Computed values

Within DFT (PBE), a zirconium(III) nitride(10-10) slab (P6$_{3}$/mmc, No. 194) (5.5 Å thick) (remark: doubtful) is found to have a N(E) within ~0.2 eV of E$_{F}$ of 0.401 states/eV per atom.
a CoCu$_{3}$Al$_{2}$(11-20) slab (R-3m, No. 166) (5.8 Å thick) was studied in DFT (PBE), where its N(E) within ~0.2 eV of E$_{F}$ equals 0.672 states/eV per atom and its maximum local spin moment equals 1.244 μ_B.